Simulation summary

With PBEsol, we obtain for a (10-10) slab of HfZr2N3 (P-3m1) (8.3 Å film) a work function of 3.81 eV.
Calculations on a (11-20) slab of HfWN2 (P-6m2) (5.5 Å film) with PBE yield a work function of 3.34 eV.
With LDA, we obtain for Sb-site Pb (site 2 of 2) in a sheet of GeSb2Te4 (25% Pb) (remark: doubtful) a work function of 5.17 eV.
Calculations on a (100) slab of CaAgCoAs2 (I-4m2) (4.1 Å film) with PBEsol yield a work function of 4.64 eV.
Calculations on a (100) slab of ordered CoGe0.5Si0.5 (P2_1) (4.5 Å film) with PBE yield a work function of 4.53 eV.
Calculations on a (010) slab of TiMoGe2 (P-6m2) (6.1 Å film) with PBE yield a work function of 3.82 eV.
Calculations on a (110) slab of FeCo2Pd (P4mm) (5.6 Å film) with PBE yield a work function of 4.67 eV.
Calculations on a (010) slab of AgAl3 (R-3m) (5.8 Å film) with vdW-DF-C09 yield a work function of 4.03 eV.
Calculations on a (11-20) slab of ordered In0.5Ga0.5Bi (R-3m) (6.4 Å film) with r²SCAN yield a work function of 4.07 eV.
With PBE, we obtain for a (001) slab of rock-salt HfN (9.1 Å film) a work function of 2.28 eV. Experiment gives HfN (Fm-3m) a work function of 3.7 eV.
With r²SCAN, we obtain for a (001) slab of SrAg2Hg (Cmcm) (11.3 Å film) a work function of 3.60 eV.
Calculations on a (100) slab of D023 ZrAl3 (6.0 Å film) with r²SCAN yield a work function of 4.37 eV. In the lab, ZrAl3 (phase not stated) shows a work function of 3.31 eV (1400 K, approximate).
With PBE, we obtain for a (101)-cut slab of PdPt (about 11 Å thick ({111} on the underlying cubic axes), with Ni for the outermost Pd) a work function of 5.31 eV.
With PBE, we obtain for a (0001) slab of corundum-type Ti2O3 (R-3c) (9.3 Å film) a work function of 3.19 eV. In experiments on Ti2O3 (R-3c), the work function is 3.9 eV (single crystal, (10-12) face, UHV cleaved).
With LDA, we obtain for an isolated sheet of TiS2 (P-3m1) (3 layers) a work function of 5.95 eV.
Calculations on a (001) slab of CaAg (Cmcm) (4.6 Å film) with LDA yield a work function of 3.35 eV.
Calculations on a (0001)-cut slab of Ti (about 12 Å thick) with PBEsol yield a work function of 4.56 eV.
Calculations on a (001) slab of CoGa2 (P4/mmm) (5.7 Å film) with vdW-DF-cx yield a work function of 4.25 eV.
With revPBE, we obtain for a (001)-cut slab of PdAu (about 12 Å thick ({111} on the underlying cubic axes), with Pt for the outermost Pd) a work function of 5.37 eV.
With PBE+D4, we obtain for a (11-20) slab of SrCu2Ga (R-3m) (4.2 Å film) a work function of 3.31 eV.
With LDA, we obtain for a (110) slab of VTaC2 (P4/mmm) (6.5 Å film) a work function of 3.96 eV.
With PBEsol, we obtain for a (100) slab of TaAsP (C2/m) (11.9 Å film) a work function of 4.75 eV.
With PBE, we obtain for a (010) slab of YSc2N3 (C2/m) (4.9 Å film) a work function of 2.86 eV.
Calculations on a (11-20) slab of RhCo (R-3m) (7.8 Å film) with PBEsol yield a work function of 4.49 eV.